{"compound": "BeCu2Br4", "space_group": "I-42m", "system": "Se dopant on a Br site, site fraction 1/20", "method": "r²SCAN", "net spin moment of the cell [μB]": 1, "largest spin moment on one atom [μB]": 0.200}
{"compound": "NaAuI4O12", "space_group": "P1", "system": "Ge dopant on an I site (site 2 of 4), site fraction 1/8", "method": "r²SCAN", "net spin moment of the cell [μB]": 1, "largest spin moment on one atom [μB]": 0.261}
{"compound": "Ga7AlN8", "space_group": "P3m1", "system": "C substituting for N (site 6 of 8), 12.5% C", "method": "r2SCAN+rVV10", "remark": "doubtful: the k-mesh, or the interpolation on it, may be too coarse", "net spin moment of the cell [μB]": 0.254, "largest spin moment on one atom [μB]": 0.168}
{"compound": "zinc-blende boron phosphide", "system": "Cu dopant on a B site, with 3.7% copper", "method": "r²SCAN", "remark": "doubtful", "net spin moment of the cell [μB]": 0.296, "largest spin moment on one atom [μB]": 0.050}
{"compound": "KGdS2", "space_group": "R-3m", "system": "N dopant on a S site, with 3.85% nitrogen", "method": "PBEsol", "net spin moment of the cell [μB]": 90, "largest spin moment on one atom [μB]": 6.923}
{"compound": "ZrBr2I2", "space_group": "P-1", "system": "neutral Br monovacancy, 30-atom supercell", "method": "rVV10", "remark": "doubtful: it relaxed to a cell whose proportions differ from the given one's by over 8%", "net spin moment of the cell [μB]": 1, "largest spin moment on one atom [μB]": 0.295}
{"compound": "HfCrAlC", "space_group": "P-6m2", "system": "neutral native Al interstitial, 32-atom supercell", "method": "HSE06", "remark": "doubtful", "net spin moment of the cell [μB]": 17.22}
{"compound": "W4MoO12", "space_group": "I4/mmm", "system": "neutral W monovacancy, 34-atom supercell", "method": "LDA", "remark": "doubtful", "net spin moment of the cell [μB]": 1.539}